Computed values

Compound	Space group	Case	Method	Result
VPt	P4/nmm	in the unit cell of VNi	DFT-LDA	density of states within about 0.2 eV of the Fermi level 0.735 states/eV per atom; mean Fermi velocity 3.611 10⁵ m/s
ErSH	P-6m2	-	DFT-LDA	density of states within about 0.2 eV of the Fermi level 3.537 states/eV per atom; mean Fermi velocity 0.322 10⁵ m/s; spin polarisation near the Fermi level -97.14 %; largest spin moment on one atom 2.769 μB
ScB2C	Pmma	-	mBEEF	density of states within about 0.2 eV of the Fermi level 0.243 states/eV per atom
ZrWV2C4	C2/m	-	BEEF-vdW	density of states within about 0.2 eV of the Fermi level 0.449 states/eV per atom
Zr2N2Te	P-3m1	ε_[11-20] = +1.5%, uniaxial	SCAN	density of states within about 0.2 eV of the Fermi level 0.108 states/eV per atom
SrCo4P3	P4/mmm	in the unit cell of SrRh4P3	BLYP	density of states within about 0.2 eV of the Fermi level 1.019 states/eV per atom
Sc4PdAu2Ga	R-3m	-	optB88-vdW	density of states within about 0.2 eV of the Fermi level 0.742 states/eV per atom
Pd5Au2Cu	I4/mmm	-	r²SCAN	density of states within about 0.2 eV of the Fermi level 0.878 states/eV per atom